Calculated properties

formula, symmetry, case, method, remark, result
AmI2, P21/c, "(001) surface, 7.6 Å film", DFT-r2SCAN, -, IP 4.33 eV
Ag4Al3 intermetallic, No. 146, -, MS1, -, electronic DOS in a window of about ±0.4 eV centered on the Fermi energy 0.295 states/eV per atom
CsNaPbF6, P312, "neutral F vacancy, 27-atom cell", GW (G₀W₀@r2SCAN), doubtful, calculated largest energy gap near the Fermi level 3.968 eV
CsFeGaF6 (cesium iron gallium fluoride), No. 149, "(11-20) face, 10.8 Å film", DFT-r2SCAN, -, net spin moment 0.44 μB per atom